DFT results

Within PBEsol, Al₅As₃P₂ (I4̄m2, #119) (uniaxially strained by -2% along [100]) (remark: without LO-TO splitting) is found to have a highest-frequency Γ mode without LO–TO splitting of 452 cm⁻¹.